DFT results

Q: What does transition-state theory on ωB97M-V//r2SCAN+rVV10 give for tricarbonyl(trimethylenemethane)ruthenium adsorbed on amorphous SiO2 surface bearing 4.1 OH groups per nm² (1.45 nm² periodic slab model) (remark: not checked against measurements; one patch of a glass that a learned potential made; the reference surface relaxed to a lower form; the slab has a lower form)?
A: The Arrhenius desorption activation energy of the intact molecule at 250 °C is 0.77 eV, the log10 of the rate constant for non-dissociative desorption in s⁻¹ at 150 °C is 8.4, the log10 of the rate constant for non-dissociative desorption in s⁻¹ at 250 °C is 10.2, the log10 of the rate constant for non-dissociative desorption in s⁻¹ at 350 °C is 11.4 and the log10 of the rate constant for non-dissociative desorption in s⁻¹ at 450 °C is 12.2.

Task: estimate the transition-state theory on ωB97M-V//r2SCAN+rVV10 result for bis(dimethylamino)dimethylsilane adsorbed on amorphous HfO2 surface bearing 6.7 OH groups per nm² (1.19 nm² periodic slab model) (remark: not checked against measurements; one patch of a glass that a learned potential made).
Answer: Arrhenius desorption activation energy of the intact molecule at 250 °C 1.25 eV, log10 of the rate constant for non-dissociative desorption in s⁻¹ at 150 °C 5.0, log10 of the rate constant for non-dissociative desorption in s⁻¹ at 250 °C 7.8, log10 of the rate constant for non-dissociative desorption in s⁻¹ at 350 °C 9.7 and log10 of the rate constant for non-dissociative desorption in s⁻¹ at 450 °C 11.1

Task: estimate the transition-state theory on rev-vdW-DF2//r2SCAN+rVV10 result for bis(ethylbenzene)molybdenum adsorbed on a full inhibitor layer of (dimethylamino)trimethylsilane (bound by SiMe3(NMe2) → SiC5H14N* + ½ H2; 2.0 per nm²), less one molecule per cell, on clean (110) facet of W (1.48 nm² periodic slab model) (remark: not checked against measurements; a structure isn't fully relaxed; with estimated vibrations).
Answer: Arrhenius desorption activation energy of the intact molecule at 250 °C 2.28 eV, log10 of the rate constant for non-dissociative desorption in s⁻¹ at 150 °C -7.3, log10 of the rate constant for non-dissociative desorption in s⁻¹ at 250 °C -2.1 and log10 of the rate constant for non-dissociative desorption in s⁻¹ at 350 °C 1.4

Task: estimate the transition-state theory on r2SCAN+rVV10 result for tetraisopropoxohafnium adsorbed on Cu2O(100) surface bearing 5.6 bridging OH groups per nm², representing the native oxide of copper (1.43 nm² periodic slab model) (remark: not checked against measurements; crowded by its periodic images; includes a rearrangement of the surface).
Answer: Arrhenius desorption activation energy of the intact molecule at 250 °C 1.87 eV, log10 A (s⁻¹), molecular desorption, 250 °C 22.6, log10 of the rate constant for non-dissociative desorption in s⁻¹ at 150 °C 0.3, log10 of the rate constant for non-dissociative desorption in s⁻¹ at 250 °C 4.6, log10 of the rate constant for non-dissociative desorption in s⁻¹ at 350 °C 7.4 and log10 of the rate constant for non-dissociative desorption in s⁻¹ at 450 °C 9.5

Task: estimate the transition-state theory on r2SCAN+rVV10 result for chlorotrimethylsilane adsorbed on clean (0001) facet of Ru (1.01 nm² periodic slab model).
Answer: Arrhenius desorption activation energy of the intact molecule at 250 °C 0.78 eV, log10 A (s⁻¹), molecular desorption, 250 °C 15.9, log10 of the rate constant for non-dissociative desorption in s⁻¹ at 150 °C 6.5, log10 of the rate constant for non-dissociative desorption in s⁻¹ at 250 °C 8.4, log10 of the rate constant for non-dissociative desorption in s⁻¹ at 350 °C 9.5 and log10 of the rate constant for non-dissociative desorption in s⁻¹ at 450 °C 10.4

Task: estimate the transition-state theory on r2SCAN+rVV10 result for Si2H6 adsorbed on amorphous Si3N4 with 4.3 NH2 and 4.3 NH per 100 Å² of surface (1.16 nm² periodic slab model) (remark: not checked against measurements; one patch of a glass that a learned potential made; the slab has a lower form).
Answer: Arrhenius desorption activation energy of the intact molecule at 250 °C 0.38 eV, log10 A (s⁻¹), molecular desorption, 250 °C 15.9, log10 of the rate constant for non-dissociative desorption in s⁻¹ at 150 °C 11.4, log10 of the rate constant for non-dissociative desorption in s⁻¹ at 250 °C 12.3 and log10 of the rate constant for non-dissociative desorption in s⁻¹ at 350 °C 12.8

Q: What does transition-state theory on optB88-vdW//r2SCAN+rVV10 give for MoCl5 adsorbed on a full inhibitor layer of acetylacetone (enol) (bound by Hacac → C5H7O2* + ½ H2; 3.3 per nm²), less one molecule per cell, on clean (110) facet of Mo (1.54 nm² periodic slab model) (remark: not checked against measurements; with estimated vibrations)?
A: The Arrhenius desorption activation energy of the intact molecule at 400 °C is 2.99 eV, the log10 of the rate constant for non-dissociative desorption in s⁻¹ at 250 °C is -10.8, the log10 of the rate constant for non-dissociative desorption in s⁻¹ at 400 °C is -4.3 and the log10 of the rate constant for non-dissociative desorption in s⁻¹ at 550 °C is -0.3.

Task: estimate the transition-state theory on rev-vdW-DF2//r2SCAN+rVV10 result for tricarbonyl(trimethylenemethane)ruthenium adsorbed on a full inhibitor layer of iodoethane (bound by EtI → C2H5* + I*; 2.7 per nm²), less one molecule per cell, on clean (111) facet of Cu (1.48 nm² periodic slab model) (remark: not checked against measurements; with estimated vibrations).
Answer: Arrhenius desorption activation energy of the intact molecule at 250 °C 0.51 eV, log10 of the rate constant for non-dissociative desorption in s⁻¹ at 150 °C 11.5 and log10 of the rate constant for non-dissociative desorption in s⁻¹ at 250 °C 12.6